A (010) slab of W3GeSi5 (Fmm2, no. 42) (6.9 Å film) was studied in GGA-PBE, where its average nearest-neighbor distance equals 2.533 Å, its vertical distance between the film's topmost and bottommost nuclei equals 4.821 Å and its minimum atomic pair distance r_min equals 2.512 Å.
Within GGA-PBEsol, a (001) slab of rock salt tantalum carbide (8.9 Å film) is found to have an average nearest-neighbor distance of 2.126 Å, a vertical distance between the film's topmost and bottommost nuclei of 6.772 Å and a minimum atomic pair distance r_min of 2.041 Å.
A (11-20) slab of rubidium oxide (R-3m, no. 166) (10.7 Å film) was studied in GGA-PBE, where its average nearest-neighbor distance equals 2.633 Å, its vertical distance between the film's topmost and bottommost nuclei equals 8.671 Å and its minimum atomic pair distance r_min equals 2.523 Å.
An atomically thin sheet of WMoS3Se (Cm, no. 8) (2 layers) was studied in r2SCAN+D3(BJ), where its average nearest-neighbor distance equals 2.419 Å, its height difference Δz between the highest and lowest atoms equals 9.577 Å and its average interlayer spacing equals 6.311 Å.
Within GGA-PBE, a (110) slab of B2 FeCo (16.1 Å film) is found to have an average nearest-neighbor distance of 2.439 Å, a vertical distance between the film's topmost and bottommost nuclei of 14.17 Å and a minimum atomic pair distance r_min of 2.362 Å.
Within GGA-PBE, a (110) slab of chromium niobate (I41md, no. 109) (4.7 Å film) is found to have an average nearest-neighbor distance of 1.868 Å, a vertical distance between the film's topmost and bottommost nuclei of 4.314 Å and a minimum atomic pair distance r_min of 1.847 Å.
Within GGA-PBEsol, a (100) slab of Cu2TlTe2 (I4/mmm, no. 139) (7.8 Å film) is found to have an average nearest-neighbor distance of 2.669 Å, a vertical distance between the film's topmost and bottommost nuclei of 6.495 Å and a minimum atomic pair distance r_min of 2.452 Å.
A (010) slab of tantalum pentoxide (Cmmm, no. 65) (19.5 Å film) was studied in r²SCAN, where its average nearest-neighbor distance equals 1.933 Å, its vertical distance between the film's topmost and bottommost nuclei equals 17.57 Å and its minimum atomic pair distance r_min equals 1.882 Å.
A (0001) slab of Cu3Sn (P63/mmc, no. 194) (4.2 Å film) was studied in r²SCAN, where its average nearest-neighbor distance equals 2.574 Å, its vertical distance between the film's topmost and bottommost nuclei equals 2.510 Å and its minimum atomic pair distance r_min equals 2.507 Å.
Within GGA-PBE, a slab cut parallel to the (100) plane of sodium iron arsenide (about 8 Å thick (on the ordered crystal's own axes), with Ga for the outermost As) is found to have an average nearest-neighbor distance of 2.538 Å, a height difference Δz between the highest and lowest atoms of 6.583 Å and a nearest-neighbour separation between a substitutional atom and the host film of 2.345 Å.
A (10-10) slab of WZ indium phosphide (14.6 Å film) was studied in GGA-PBE, where its average nearest-neighbor distance equals 2.550 Å, its vertical distance between the film's topmost and bottommost nuclei equals 12.69 Å and its minimum atomic pair distance r_min equals 2.476 Å.
A (10-10) slab of δ-AuSn (3.8 Å film) was studied in GGA-PBE, where its average nearest-neighbor distance equals 2.795 Å, its vertical distance between the film's topmost and bottommost nuclei equals 1.940 Å and its minimum atomic pair distance r_min equals 2.795 Å.
Within GGA-PBE, a (11-20) slab of MgCdSSe (P3m1, no. 156) (6.3 Å film) is found to have an average nearest-neighbor distance of 2.487 Å, a vertical distance between the film's topmost and bottommost nuclei of 4.756 Å and a minimum atomic pair distance r_min of 2.390 Å.
The (100) surface of PtGe2 (Pnnm) (14.4 Å film) was studied in GGA-PBEsol, where its average nearest-neighbor distance equals 2.470 Å, its vertical distance between the film's topmost and bottommost nuclei equals 13.56 Å and its minimum atomic pair distance r_min equals 2.441 Å.
A (100) slab of BaCaZr2O6 (Imm2, no. 44) (11.8 Å film) was studied in GGA-PBE, where its average nearest-neighbor distance equals 2.117 Å, its vertical distance between the film's topmost and bottommost nuclei equals 10.56 Å and its minimum atomic pair distance r_min equals 1.936 Å.
A (010) slab of ordered Sc0.5Al0.5N (C2/m, no. 12) (7.6 Å film) was studied in GGA-PBEsol, where its average nearest-neighbor distance equals 2.019 Å, its vertical distance between the film's topmost and bottommost nuclei equals 6.066 Å and its minimum atomic pair distance r_min equals 1.920 Å.
The (110) surface of RuIrGeSi (P4mm) (8.2 Å film) was studied in GGA-PBEsol, where its average nearest-neighbor distance equals 2.499 Å, its vertical distance between the film's topmost and bottommost nuclei equals 6.490 Å and its minimum atomic pair distance r_min equals 2.420 Å.
The (100) surface of MgTiO3 (C2/m) (12.7 Å film) was studied in GGA-PBE, where its average nearest-neighbor distance equals 1.872 Å, its vertical distance between the film's topmost and bottommost nuclei equals 12.53 Å and its minimum atomic pair distance r_min equals 1.770 Å.
A (11-20) slab of InAlPSb (P3m1, no. 156) (4.3 Å film) was studied in GGA-PBE, where its average nearest-neighbor distance equals 2.463 Å, its vertical distance between the film's topmost and bottommost nuclei equals 3.284 Å and its minimum atomic pair distance r_min equals 2.317 Å.
A (110) slab of ordered Ge0.5Si0.5O2 (C2221, no. 20) (10.0 Å film) was studied in GGA-PBEsol, where its average nearest-neighbor distance equals 1.663 Å, its vertical distance between the film's topmost and bottommost nuclei equals 6.521 Å and its minimum atomic pair distance r_min equals 1.623 Å.
Within GGA-PBEsol, a (100) film of InBi (about 12 Å thick, with As for the outermost Bi) is found to have an average nearest-neighbor distance of 2.873 Å, a height difference Δz between the highest and lowest atoms of 9.329 Å and a nearest-neighbour separation between a substitutional atom and the host film of 2.719 Å.
Within GGA-PBEsol, the (11-20) surface of InAlCTe (R3m) (3.9 Å film) is found to have an average nearest-neighbor distance of 2.123 Å, a vertical distance between the film's topmost and bottommost nuclei of 2.536 Å and a minimum atomic pair distance r_min of 1.894 Å.
Within GGA-PBEsol, a (11-20) slab of Si2CGe (P3m1, no. 156) (5.2 Å film) is found to have an average nearest-neighbor distance of 2.058 Å, a vertical distance between the film's topmost and bottommost nuclei of 4.707 Å and a minimum atomic pair distance r_min of 1.789 Å.
A (110) slab of PdAu (Pm-3m, no. 221) (11.4 Å film) was studied in GGA-PBE, where its average nearest-neighbor distance equals 2.777 Å, its vertical distance between the film's topmost and bottommost nuclei equals 9.131 Å and its minimum atomic pair distance r_min equals 2.765 Å.